Calculated properties

r2SCAN run on Ni₃B/CdZnTe₂(110) contact finished: interfacial energy σ = 1.48 J/m²
r2SCAN run on crystalline Ni on HfO₂, with 2 O/nm² at the interface (remark: a learned potential made the glass) finished: workfunction of the detached gate metal = 5.442 eV, unrelaxed work of adhesion = 1.898 J/m²
r²SCAN+rVV10 run on Re(0001) deposited on N-terminated tungsten carbide-structured TaN(0001) finished: work of separation = 4.50 J/m², work of adhesion (capped at twice the metal surface energy) = 4.50 J/m², contact angle θ = 66 °, interfacial separation = 1.54 Å
r²SCAN+rVV10 with HSE06 band edges run on Al(111) on HfO2(−111) (baddeleyite structure) finished: n-type Schottky barrier = 1.44 eV; vs expt.: Al on HfO2: Schottky barrier for electrons = 1.28 eV (film)
r²SCAN+rVV10 run on Y₂BiO₂(101) [I4/mmm] on an AlN(112̄0) [P6₃mc] substrate (remark: this method failed a lab check: work of separation) finished: work of separation = 1.79 J/m²
r²SCAN+rVV10 with HSE06 band edges run on Fm-3m SrF2(111) on P-3m1 SnS2(0001) finished: valence band offset E_v(film) − E_v(substrate) = -1.96 eV, conduction band offset E_c(film) − E_c(substrate) = 4.83 eV
r²SCAN+rVV10 with HSE06 band edges run on film of SrCaGe(101) [Pnma] on SiSe₂(100) [Ibam] finished: valence band offset E_v(film) − E_v(substrate) = 2.15 eV, conduction band offset E_c(film) − E_c(substrate) = 0.35 eV
r²SCAN with hybrid band edges run on La₀.₆Y₀.₄O₁.₅/4H-SiC (remark: a learned potential made the glass) finished: valence band offset E_v(semiconductor) − E_v(insulator) = 2.122 eV
r2SCAN run on Eu/CdS(101̄0) contact finished: interfacial energy σ = -5.45 J/m²
r2SCAN run on Ga3Mo on amorphous HfSiO4 (remark: a learned potential made the glass; this method failed a lab check: effective work function on HfO₂) finished: metal gate effective work function = 4.136 eV
r²SCAN+rVV10 run on film of ZnSnAs₂(110) [I4̄2d] on AgInSe₂(110) [I4̄2d] (remark: not checked against measurements) finished: valence band offset E_v(film) − E_v(substrate) = 0.43 eV, conduction band offset E_c(film) − E_c(substrate) = 0.36 eV
r2SCAN run on Hf₂Pd/SiGe(100) contact finished: interfacial energy σ = 0.29 J/m²
r²SCAN with HSE06 band edges run on WP2 on GaN(0001) (remark: this method failed its lab check) finished: n-type Schottky barrier = 0.87 eV, p-type Schottky barrier = 2.29 eV
r2SCAN run on Be₀.₇Y₀.₃O₁.₁₅/1L MoS₂ (remark: a learned potential made the glass; this method failed its lab check) finished: dielectric layer mass density = 3.701 g/cc, optical dielectric constant of the insulator = 3.163
HSE06 run on S in place of Si at the interface of PtSi(001) on Si(001), 0.84×10¹⁴ per cm² (remark: another sort of site lies lower; an idealized interface; the same calculation in r2SCAN failed its lab check) finished: energy with respect to the main interfacial site when replacing Si in the silicon interior = 2.20 eV, energy at the substitutional site in the third Si atomic layer relative to the main interface site = 0.44 eV, energy with respect to the main interfacial site when replacing Si in the first atomic layer of silicon = 0.00 eV, ΔE (interface interstitial minus main interface site) = -0.54 eV, energy change on moving the impurity from the main interface site to the Si site in the bulk of PtSi = 2.93 eV
HSE06 with spin–orbit coupling run on Si/GeSn (Sn content 6.25%) interface grown on Si₀.₅Ge₀.₅(110) finished: conduction band offset E_c(second layer) − E_c(first layer) = 0.241 eV, valence band offset E_v(first layer) − E_v(second layer) = -0.953 eV, calculated energy gap of the first layer = 0.975 eV, calculated energy gap of the second layer = 0.263 eV